Computed values

With r²SCAN, we obtain for BaPd(IO3)4 (P1) an energy above hull of 0.0 meV/atom, a cohesive energy of 3.24 eV/atom, a density of 5.15 g/cm³ and a formation energy with spin-orbit coupling of -0.714 eV/atom.
Calculations on Cs3CeU2S6 (C2/m) with r2SCAN+rVV10 yield an energy above hull of 6 meV/atom, a cohesive energy of 4.97 eV/atom, a density of 5.42 g/cm³ and a formation energy with spin-orbit coupling of -1.861 eV/atom.